crystal  case  functional  remark  ¹¹⁵In nuclear quadrupole coupling constant (C_Q) [MHz]
amorphous InGaZnO4 of low density (5.24 g/cm³)  In atom (bonded to 6 O at 2.05 to 2.61 Å), defect-free, quenched sample 8  HSE06 on r2SCAN geometries  such values missed their lab check, which had only other elements; a learned potential made the glass  -221